| Formula | Symmetry | Case | Method | Remark | Lowest plasmon energy for the electric field along the most conductive direction or averaged over directions [eV] |
|---|---|---|---|---|---|
| tetragonal Ti$_2$O$_3$F | P4/mmm, No. 123 | - | r2SCAN+rVV10, for the best-conducting or the mean polarisation | - | 2.13 |
| tetragonal YTe$_2$ | P4/nmm, No. 129 | - | r2SCAN, for the best-conducting or the mean polarisation | - | 16.32 |
| rhombohedral AgSnSb$_3$Te$_3$ | R3m, No. 160 | - | r2SCAN+rVV10, for the best-conducting or the mean polarisation | above a zero of ε1 at 0.13 eV that is too damped to count | 15.58 |
| tetragonal BaBiPoTe$_2$ | P4/nmm, No. 129 | - | r2SCAN, for the best-conducting or the mean polarisation | above a zero of ε1 at 3.80 eV that is too damped to count | 12.84 |
| CsCl-type LuPd | - | - | r2SCAN, for the best-conducting or the mean polarisation | - | 11.20 |
| rhombohedral Sr$_2$CdAl$_3$ | R$\bar{3}$m, No. 166 | - | r2SCAN, for the best-conducting or the mean polarisation | - | 11.60 |
| tetragonal Ta$_2$W$_5$Ru | P4/mmm, No. 123 | wavelength: 633, thickness: 10 | PBE, for the best-conducting or the mean polarisation | - | 14.99 |
| hexagonal Mg$_6$AuGa$_2$ | P$\bar{6}$2c, No. 190 | - | r2SCAN, for the best-conducting or the mean polarisation | - | 12.21 |
| cubic TaZn$_3$ | Pm$\bar{3}$m, No. 221 | - | r2SCAN, for the best-conducting or the mean polarisation | - | 16.30 |
| rhombohedral RaBaPt | R3m, No. 160 | wavelength: 633, thickness: 10 | r2SCAN, for the best-conducting or the mean polarisation | above a zero of ε1 at 2.13 eV that is too damped to count | 6.36 |
| cubic nickel diarsenide | Fm$\bar{3}$m, No. 225 | wavelength: 633, thickness: 10 | PBEsol, for the best-conducting or the mean polarisation | - | 19.86 |
| BaCu2Sb2 | I4/mmm | - | r2SCAN, for the best-conducting or the mean polarisation | above a zero of ε1 at 0.62 eV that is too damped to count | 12.49 |